First-principles data

Q: What does DFT-PBE give for InGaPAs in Cm, monoclinic (remark: doubtful: the gap is so narrow that the bands may be crossed or inverted)?
A: The calculated E_g^dir is 0.124 eV.

Task: estimate the DFT-HSE06 result for Al2PAs in P3m1.
Answer: calculated E_g^dir 2.616 eV

Task: estimate the HSE06@PBE result for Ge₂Bi₂Te₅ in Cm, monoclinic (remark: doubtful: the k-points may have missed a band edge, or a crossing of bands).
Answer: calculated E_g^dir 0.522 eV

Task: estimate the HSE06@PBE result for Mg3Zn5O8 in Pm (+2% uniaxial strain along [001]).
Answer: calculated E_g^dir 3.400 eV